Within r2SCAN with spin–orbit coupling, hole transport in 10H-zinc sulfide is found to have a Seebeck coefficient at 900 K (doping 1e+21 per cm³) of 156 μV/K. Electron carriers in shimazakiite-4O (calcium pyroborate) was studied in HSE06 with spin–orbit coupling, where its Seebeck coefficient at 900 K (doping 1e+18 per cm³) equals -557 μV/K, its Seebeck coefficient at 900 K (doping 1e+19 per cm³) equals -360 μV/K and its Seebeck coefficient at 900 K (doping 1e+20 per cm³) equals -174 μV/K.